Ba$_4$As$_9$P$_3$ (P1, No. 1) was studied in DFT-PBEsol, where its bulk modulus equals 38 GPa.

the lithium silver aluminum telluride LiAgAl$_2$Te$_4$ (I$\bar{4}$, No. 82) was studied in DFT-r2SCAN, where its hole mass (harmonic mean over directions) equals 0.450 m_e.

Sr3PbSe4 (Pmmm) was studied in DFT-PBEsol (remark: without LO-TO splitting), where its highest zone-center phonon equals 156 cm-1.

Within evGW@r²SCAN, CsRbPb2F6 (Pm) is found to have a theoretical smallest direct gap of 7.548 eV.

Within DFT-HSE06, the Sr-In-Pd compound SrIn$_5$Pd$_2$ (Immm, No. 71) is found to have a formation energy of -0.59 eV/atom.

TaGe2 (Fddd) was studied in PET-OMat-S (machine-learned potential), where its lowest optical phonon at the zone centre (negative if imaginary) equals 90.51 cm⁻¹.

Within r²SCAN+D3(BJ), BiSbSTe2 (C2/m) is found to have a mean distance from Te to its 3 nearest neighbours of 3.104 Å.

CaPtAs2O8 (C2/m) (+2% biaxial strain in the (001) plane) was studied in PBE0, where its volume equals 13.4 Å³/atom.

Cd$_2$OS (P3m1, No. 156) (at 2 GPa) was studied in DFT-PBEsol, where its volume equals 19.6 Å³/atom.

the cesium potassium silver antimonide Cs$_3$K$_2$AgSb$_2$ (R$\bar{3}$m, No. 166) was studied in PET-OMAD-S (machine-learned potential), where its bulk modulus equals 14 GPa.

Within DFT-HSE06, the Y-Zn-Ga compound YZnGa (P6$_3$mc, No. 186) is found to have a theoretical band gap of 0.00 eV.

the Y-V-Ir compound Y$_2$VIr$_3$ (R$\bar{3}$m, No. 166) was studied in HSE12s, where its volume equals 17.5 Å³/atom.